Calculated properties

At the r2SCAN level, TiRaO3 (P4mm, tetragonal) shows a density of 7.69 g/cm³, an energy above competing phases of -14 meV/atom and a cohesive energy of 6.22 eV/atom. According to r²SCAN+rVV10, delafossite ScCuO2 (R-3m, rhombohedral) has a density of 4.63 g/cm³, an energy above competing phases of 25 meV/atom and a cohesive energy of 6.13 eV/atom. According to r2SCAN, Si3As4 (P21/m, monoclinic) has a density of 2.68 g/cm³, an energy above competing phases of 45 meV/atom and a cohesive energy of 3.72 eV/atom. According to r2SCAN, Ga4BiSb3 (I-42m) has a density of 5.98 g/cm³, an energy above competing phases of 3 meV/atom, a cohesive energy of 2.84 eV/atom and a states at Fermi level of 0.00 per eV per atom. According to r2SCAN, MgBeSi2P4 (I-4) has a density of 2.36 g/cm³, an energy above competing phases of 54 meV/atom and a cohesive energy of 3.98 eV/atom. According to r²SCAN+rVV10, defect pyrochlore W2CsO6 has a density of 7.25 g/cm³, an energy above competing phases of 27 meV/atom, a cohesive energy of 6.23 eV/atom and a states at Fermi level of 0.50 per eV per atom. At the r2SCAN level, AlIn2Ag2CuMg6 (P4/mmm, tetragonal) shows a density of 4.89 g/cm³, an energy above competing phases of 68 meV/atom, a cohesive energy of 2.47 eV/atom and a states at Fermi level of 0.31 per eV per atom. According to r2SCAN, ZnC2 (P42/mnm, tetragonal) has a density of 4.03 g/cm³, an energy above competing phases of 863 meV/atom and a cohesive energy of 4.70 eV/atom. At the r2SCAN level, PbPdZr (F-43m, cubic) shows a density of 10.14 g/cm³, an energy above competing phases of 96 meV/atom, a cohesive energy of 4.74 eV/atom and a states at Fermi level of 0.10 per eV per atom. According to r²SCAN+rVV10, Bi3TlTe2I6 (P-1, triclinic) has a density of 6.23 g/cm³, an energy above competing phases of 33 meV/atom and a cohesive energy of 2.44 eV/atom. At the r2SCAN level, Hf5ZrN4 (C2/m) shows a density of 12.33 g/cm³, an energy above competing phases of 76 meV/atom, a cohesive energy of 7.20 eV/atom and a states at Fermi level of 0.42 per eV per atom. According to r2SCAN, Ga2Cd3Si2As2P2S4 (Pc, monoclinic) has a density of 4.22 g/cm³, an energy above competing phases of 20 meV/atom and a cohesive energy of 3.39 eV/atom. According to r2SCAN, ZnNiSe2 (Pmm2) has a density of 5.42 g/cm³, an energy above competing phases of 109 meV/atom and a cohesive energy of 3.28 eV/atom. According to r2SCAN, Ti3C2S (P63/mmc, hexagonal) has a density of 4.73 g/cm³, an energy above competing phases of -1 meV/atom, a cohesive energy of 6.64 eV/atom and a states at Fermi level of 0.22 per eV per atom. At the r²SCAN+rVV10 level, BiTlPt2Ra6 (Pmn21, orthorhombic) shows a density of 8.01 g/cm³, an energy above competing phases of 24 meV/atom, a cohesive energy of 3.39 eV/atom and a states at Fermi level of 0.28 per eV per atom. At the r2SCAN level, TaKO3 (Pm-3m, cubic) shows a density of 7.01 g/cm³, an energy above competing phases of -86 meV/atom and a cohesive energy of 6.39 eV/atom. When it is measured, the density is 7.022 g/cm³ (cubic perovskite, calculated from crystal structure). According to r2SCAN, AlInO3 (C2/m, monoclinic) has a density of 5.35 g/cm³, an energy above competing phases of 37 meV/atom and a cohesive energy of 5.45 eV/atom. According to r²SCAN+U, PdCuO3 (C2/m, monoclinic) has a density of 6.87 g/cm³ and an energy above competing phases of -4 meV/atom. At the r²SCAN+rVV10 level, Na2Pd3PtSe6 (P-3m1) shows a density of 6.48 g/cm³, an energy above competing phases of 10 meV/atom and a cohesive energy of 3.76 eV/atom. At the r2SCAN level, GaLa2N3 (Cmc21, orthorhombic) shows a density of 6.51 g/cm³ and a cohesive energy of 5.35 eV/atom. In experiments on GaLa2N3 (phase not stated), the density is 6.97 g/cm³ (167 K, calculated from X-ray cell). At the r2SCAN level, SnHgSrBa (F-43m, cubic) shows a density of 6.42 g/cm³, an energy above competing phases of 11 meV/atom and a cohesive energy of 2.63 eV/atom. According to r²SCAN+rVV10, Ga2Cu2SeS3 (C2, monoclinic) has a density of 4.80 g/cm³, an energy above competing phases of 5 meV/atom and a cohesive energy of 3.95 eV/atom. According to r²SCAN+rVV10, Ru2Se3S (R-3, rhombohedral) has a density of 7.71 g/cm³, an energy above competing phases of 40 meV/atom and a cohesive energy of 4.65 eV/atom. At the r2SCAN level, MgZrB2O6 (R-3, rhombohedral) shows a density of 3.91 g/cm³, an energy above competing phases of 16 meV/atom and a cohesive energy of 6.72 eV/atom.